Cl/Al(100) at a coverage of 3.1 atoms/nm², recoil ejection of AlCl from the surface, kick along the outward normal to the group fragment of 1 Al and 1 Cl as a whole, which has 1 Al-Al and 2 Al-Cl bonds to the surface and whose Al lies 1.87 Å below the highest atom, 1.27 nm² cell at 0 K, one trajectory after a recoil of 5.009 eV by r2SCAN molecular dynamics → kinetic energy of the fragment of 1 Al and 1 Cl along the normal (at 14.4 fs) 4.32 eV, kinetic energy of the fragment of 1 Al and 1 Cl along the normal (at 28.84 fs) 3.09 eV, kinetic energy of the fragment of 1 Al and 1 Cl along the normal (at 48.31 fs) 1.78 eV, kinetic energy of the fragment of 1 Al and 1 Cl along the normal (at 69.93 fs) 0.95 eV, kinetic energy of the fragment of 1 Al and 1 Cl along the normal (at 108.89 fs) 0.35 eV, kinetic energy of the fragment of 1 Al and 1 Cl along the normal (at 175.11 fs) 0.11 eV